DFT results

DLPNO-CCSD(T)/CBS//B3LYP-D4 plus ωB97M-V/SMD solvation gives HF2⁻ attack on Si(SiH3)F2-H (a cluster representing silicon) with Si–H cleavage in water (3 further explicit waters, etchant at 1 mol/L, associative path) (remark: this method missed its lab check) a Gibbs energy of the product complex relative to the separated reactants (25 °C) of -118.6 kJ/mol.
r²SCAN-D4/SMD//B3LYP-D4 predicts that the hydrolytic scission of the Si–N linkage of Si(NH2)3-N(SiH3)2, a molecular model of silicon nitride, facilitated by 1,2-diaminoethane in aqueous medium (3 further explicit waters, etchant at 1 mol/L, associative path) (remark: this method missed its lab check) has a Gibbs energy of the product complex relative to the separated reactants (25 °C) of -17.0 kJ/mol.